First-principles data

| compound | case | method | remark | result |
|---|---|---|---|---|
| Mn–Te pair (neutral atoms, isolated) | lowest electronic state found, head-on collision, by centre-of-mass energy | scalar-relativistic PBE0 | not checked against measurements | distance of closest approach (at 1 eV) 1.900 Å; distance of closest approach (at 3 eV) 1.812 Å; distance of closest approach (at 10 eV) 1.634 Å; distance of closest approach (at 30 eV) 1.404 Å; distance of closest approach (at 100 eV) 1.119 Å; distance of closest approach (at 300 eV) 0.864 Å |
| an isolated pair of neutral Pd and Cd atoms | lowest electronic state found, head-on collision, by centre-of-mass energy | scalar-relativistic LDA | not checked against measurements | distance of closest approach (at 1000 eV) 0.703 Å; distance of closest approach (at 3000 eV) 0.508 Å |
| an isolated pair of neutral As and Tc atoms | lowest electronic state found, head-on collision, by centre-of-mass energy | scalar-relativistic LDA | not checked against measurements | distance of closest approach (at 1 eV) 1.690 Å; distance of closest approach (at 3 eV) 1.640 Å; distance of closest approach (at 10 eV) 1.520 Å; distance of closest approach (at 30 eV) 1.343 Å; distance of closest approach (at 100 eV) 1.097 Å; distance of closest approach (at 300 eV) 0.858 Å |
| Kr–La pair (neutral atoms, isolated) | lowest electronic state found, head-on collision, by centre-of-mass energy | scalar-relativistic MP2 | not checked against measurements | distance of closest approach (at 3000 eV) 0.4914 Å |
| Sr–La pair (neutral atoms, isolated) | lowest electronic state found, head-on collision, by centre-of-mass energy | scalar-relativistic LDA | not checked against measurements | distance of closest approach (at 1 eV) 2.319 Å; distance of closest approach (at 3 eV) 2.131 Å; distance of closest approach (at 10 eV) 1.862 Å; distance of closest approach (at 30 eV) 1.580 Å; distance of closest approach (at 100 eV) 1.254 Å; distance of closest approach (at 300 eV) 0.965 Å |
| Si–Re pair (neutral atoms, isolated) | lowest electronic state found, head-on collision, by centre-of-mass energy | scalar-relativistic MP2 | not checked against measurements | distance of closest approach (at 300 eV) 0.799 Å |
| an isolated pair of neutral Al and Se atoms | lowest electronic state found, head-on collision, by centre-of-mass energy | scalar-relativistic Hartree-Fock | not checked against measurements | distance of closest approach (at 1000 eV) 0.4823 Å; distance of closest approach (at 3000 eV) 0.3176 Å |
| Kr–Bi pair (neutral atoms, isolated) | lowest electronic state found, head-on collision, by centre-of-mass energy | scalar-relativistic ωB97M-V | not checked against measurements; lacks spin-orbit coupling, which matters here | distance of closest approach (at 1 eV) 2.798 Å; distance of closest approach (at 3 eV) 2.309 Å; distance of closest approach (at 10 eV) 1.919 Å; distance of closest approach (at 30 eV) 1.599 Å; distance of closest approach (at 100 eV) 1.262 Å |